crystal; symmetry; system; theory; result
cubic Mn3Te4; Fd-3m, #227; -; r2SCAN; bulk modulus 49 GPa
monoclinic Hf3TiN5; C2/m, #12; -; r2SCAN; formation energy -1.83 eV/atom
tetragonal In3Al5As8; P-4, #81; -; HSE06; calculated band gap 1.87 eV
monoclinic Hf5C4O; C2/m, #12; -; r2SCAN; bulk modulus 240 GPa
rhombohedral Mg4AgSb3; R3m, #160; -; r2SCAN+rVV10; "density 4.76 g/cm³; cohesive energy 2.72 eV/atom; states at Fermi level 0.037 per eV per atom"
Sr4Cr3O10; I4/mmm; -; r2SCAN; "density 5.50 g/cm³; energy above competing phases 14 meV/atom; cohesive energy 5.44 eV/atom; states at Fermi level 0.29 per eV per atom"
GeV2Se5; P-1; -; r2SCAN+rVV10; "density 5.45 g/cm³; energy above competing phases 88 meV/atom; cohesive energy 4.09 eV/atom; states at Fermi level 0.25 per eV per atom"
Be7BP3; P2221; -; r2SCAN; calculated band gap 0.00 eV
monoclinic SrCuAsF7; P2_1/c, #14; -; r2SCAN; calculated band gap 2.55 eV
orthorhombic NdCrO3; -; -; r2SCAN+U; "largest altermagnetic splitting 0.09 eV; mean altermagnetic splitting 0.017 eV; lead of the best altermagnetic order over the best other 7.2 meV per magnetic atom"
tetragonal NdZr3Ta2; P4/nmm, #129; -; r2SCAN; formation energy 0.10 eV/atom
orthorhombic Lu4Co4Tl3Ga; Pmm2, #25; -; PBEsol; bulk modulus 85 GPa
triclinic ZnAl2SnO6; P1, #1; -; r2SCAN+rVV10; volume 10.2 Å³/atom
MnRu2Se5; R3m; -; r2SCAN+rVV10; calculated least direct gap 0.26 eV
tetragonal Tb2CdGe2; P4/mbm, #127; (110) surface; r2SCAN; surface energy 1.24 J/m2
monoclinic LiCuMgCrO4; P2/m, #10; -; r2SCAN+U; "shear modulus 89 GPa; Young's modulus 224 GPa"